Formula & Symmetry & System & Functional & Remark & Result & experimental value \\
\hline
Ni2 Sb1 Sc1 & Fm-3m & - & PBEsol & - & density 8.030 g/cm³; average distance from each atom to its closest neighbor 2.672 angstrom; a 6.171 angstrom; ⟨d⟩ from the Sc site to its 8 NNs 2.672 angstrom & - \\
Zr2InC MAX phase & - & - & HSE06 & - & theoretical band gap 0.00 eV & - \\
Bi1 Sb3 Te6 & C2/c & - & PBEsol & doubtful: the k-mesh, or the interpolation on it, may be too coarse & a 7.947 angstrom; cell length b 22.35 angstrom; cell parameter along the c axis 7.392 angstrom; angle β between the conventional lattice vectors a and c 109.2 deg & - \\
AgCo4Ni3 & P3m1 & -0.75% biaxial strain in the (0001) plane & PBEsol & - & average volume per atom 11.1 Å³/atom & - \\
As1 Au1 Na2 S4 & Pmn2_1 & lattice parameters set to AgNa2AsS4 values & TASK & - & hole conductivity effective mass (directional harmonic mean) 1.232 m_e & - \\
B2 O6 Pb1 Sr1 & R-3 & - & r2SCAN & - & theoretical band gap 2.50 eV & - \\
Co3 V1 & Pm-3m & - & PBEsol & - & E_form -0.22 eV/atom & - \\
Bi2 Cl1 Gd1 O4 & P4/mmm & - & r2SCAN & without LO-TO splitting & top zone-centre optical mode 539 cm⁻¹ & - \\
Al1 Cr1 Ni2 & P4_2/mmc & - & r2SCAN & - & density 6.737 g/cm³; average distance from each atom to its closest neighbor 2.485 angstrom; a 5.819 angstrom; cell parameter along the c axis 5.718 angstrom & - \\
Al3 Co4 Nb1 & P4/mmm & - & LDA & - & average volume per atom 11.5 Å³/atom & - \\
Hf1 Ni2 Si2 Ti1 & Amm2 & (001) in-plane biaxial strain of +3% & SevenNet-l3i5 (machine-learned potential) & doubtful: it relaxed to a cell whose proportions differ from the given one's by over 8% & E(ε) − E(0) 13.65 meV/atom; average in-plane normal stress (+ tensile, − compressive) 4.839 GPa & - \\
Al1 La3 O9 Y2 & P3m1 & lattice parameters set to La3Y2ScO9 values & M11 & - & theoretical band gap 9.56 eV & - \\
Ca1 P4 Sr1 & C2 & at a pressure of 1 GPa & r2SCAN & - & average volume per atom 21.9 Å³/atom & - \\
Al1 Cu4 Y5 & P4/mmm & lattice parameters set to Sc5Cu4Al values & LDA & - & N(E) within ~0.2 eV of EF 0.561 states/eV per atom & - \\
C6H18Cr2N12 & R-3 & +1.6% uniaxial strain along [1-100] & SOGGA11 & - & theoretical band gap 1.65 eV & - \\
MgTiZn & P4/nmm & - & LDA & doubtful: it includes the strain energy of another functional's geometry & E_form -0.09 eV/atom & - \\
Cl2 P1 & P-1 & - & PET-OMAD-S+D3(BJ) (machine-learned potential) & - & Voigt–Reuss–Hill shear modulus 7.02 GPa; E_VRH 17.23 GPa; Poisson's ratio (Voigt–Reuss–Hill average) 0.227 & - \\
lanthanum arsenate & I4_1/amd & - & HSE06 & - & incompressibility 114 GPa & - \\
C16H10HgN4O2 & P-1 & at a pressure of 2 GPa & M06-SX & - & theoretical band gap 2.75 eV & - \\
Se1 Si1 V1 & P4/nmm & - & r²SCAN+rVV10 & - & average volume per atom 16.7 Å³/atom & - \\
Au2 Bi1 La1 S4 & P2/m & - & r2SCAN & - & E_form -0.72 eV/atom & - \\
C13H16Ru & P2_12_12_1 & - & rVV10 & - & me* 3.38 m_e & - \\
arsenic monosulfide & Cmc2_1 & - & HSE06+D3(BJ) & - & theoretical band gap 0.00 eV & AsS (α-realgar, P21/c): band gap = 2.4 eV \\
Ir1 Ni1 Sr1 & Imma & +0.8% uniaxial strain parallel to [100] & PBEsol & - & N(E) within ~0.2 eV of EF 0.735 states/eV per atom; E(ε) − E(0) 0.675 meV/atom; uniaxial stress (tension positive) 1.201 GPa & - \\